crystal & symmetry & case & functional & calculated E$_{LUMO}$ − E$_{HOMO}$ [eV] \\
\hline
hexagonal Mo$_2$SSe$_2$Te & P$\bar{6}$m2, No. 187 & P at the S position ($\mathrm{P_{S}}$), 25% P doping & rVV10 & 0.000 \\